r2SCAN+rVV10 run on α-cristobalite SiO₂(101) surface with 4.9 single silanol groups per nm², band of the Si-O stretch of OH bonded to Si (mixed with the wag of SiH2 bonded to N and O; the lower in wavenumber of 2 such; 2 modes per cell) at the reacting site after the step O-SiMe3* + SiH2(NEt2)2 → O-SiH2(NEt2)* + SiMe3(NEt2) (earlier: SiMe3(NMe2) binds at O-H and loses NMe2 as HNMe2), in-plane cell area of 1.6 nm² (remark: such values missed their lab check in r2SCAN+rVV10; the product may have lower forms) finished: harmonic wavenumber (intensity-weighted mean) = 913 cm-1